Computed values

Calculations on a Si atom (bonded to 4 N at 1.69 to 1.79 Å; 2.8 Å from the defect's centre; 3.1 Å into the amorphous Si3N4 from the interface) at interstitial H (charge +1; 4.2 Å into the amorphous Si3N4 from the interface) in a stack of Si3N4/Si(001) interface with DFT-HSE06 (remark: one small model of the interface) yield an intrinsic-atomic-orbital (IAO) charge of Si (ground state) of 1.47 e.